rhombohedral CaLaPTe [R3m], (11-20) face, 19.5 Å film by hybrid DFT (HSE06) → CBM depth below vacuum 3.03 eV
Ga2TeS, free-standing 2D crystal by DFT (LDA) → CBM depth below vacuum 4.27 eV
Sr2GeO4 [Fddd], (010) surface, 10.4 Å film by HISS → CBM depth below vacuum 1.87 eV
tetragonal Sr2RuCuO6 [I4/m], (100) face, 5.2 Å film by hybrid DFT (HSE06) → CBM depth below vacuum 4.52 eV